r2SCAN gives Ta5W4Cr (space group P4/mmm) a total DOS at the Fermi energy calculated with SOC of 0.77 per eV per atom and a spin-orbit-corrected cohesive energy E_coh of 7.19 eV per atom. r2SCAN predicts that the 119Sn Mössbauer spectrum of CaPd2Sn3 (space group C2/m) has a mean isomer shift δ with respect to CaSnO3 or SnO2 of 2.00 mm/s. r2SCAN gives RhIrIn2 (space group Pmmm) an E_f of -0.33 eV per atom. r2SCAN gives NbO (space group Pm-3m) (remark: metallic, and in good metals electrons carry most of the heat) an electronic thermal conductivity from the Wiedemann–Franz law at room temperature of 40 W m-1 K-1, a K/μ of 1.65, a speed of longitudinal sound waves of 8.07 km/s, a transverse acoustic velocity of 4.67 km/s, a mean sound velocity v_m of 5.19 km/s, a Debye temperature (Θ_D) of 665 K and a κ_ph,min of 1.8 W m-1 K-1. When it is measured, the Debye temperature is 657 K (ordered defect NaCl, calorimetric, extrapolated to 0 K). r2SCAN+U predicts that NiPdO3 (space group C2/c) has a ΔE to next VB (same spin) of 0.08 eV. r2SCAN gives Y5Zn4Ga (space group P4/mmm) an interband part of Im ε(ω) at a photon energy of 0.5 eV of 17, an interband part of Im ε(ω) at a photon energy of 0.75 eV of 10, an interband part of Im ε(ω) at a photon energy of 1 eV of 13, an interband part of Im ε(ω) at a photon energy of 1.25 eV of 22, an interband part of Im ε(ω) at a photon energy of 1.5 eV of 25 and an interband part of Im ε(ω) at a photon energy of 2 eV of 19. HSE06 predicts that MnTi(SO4)3 (space group R3c) has a calculated band gap of 2.87 eV. r2SCAN+rVV10 predicts that Rb6MgS4 (space group P63mc) has a n(Rb 4p) per atom summed over filled states of 6.0, a mean energy of the filled rubidium 4p states measured from the valence band edge of -10.63 eV, a n(S 3p) per atom summed over filled states of 5.4 and a mean energy of the filled sulfur 3p states measured from the valence band edge of -0.65 eV. r2SCAN gives CsKPuF6 (space group P-31c) a saturation magnetization of 0.21 T. r2SCAN+rVV10 gives K5EuTaP4 (space group Cc) an opposite-spin valence band edge below the VBM of 1.18 eV and a conduction band edge splitting ΔE_c between spin channels of 0.03 eV. r2SCAN gives Rb2BO3 (space group P63/mmc) a mean Bader basin volume V_Bader of Rb of 27.2 Å³, a mean Bader basin volume V_Bader of B of 1.6 Å³ and a mean Bader basin volume V_Bader of O of 20.4 Å³. r2SCAN+rVV10 predicts that SnF4 (space group Cmmm) has an EFG tensor eigenvalue V_zz for Sn of -23.3 ×10²¹ V/m² and a quadrupole asymmetry parameter for tin of 0.89.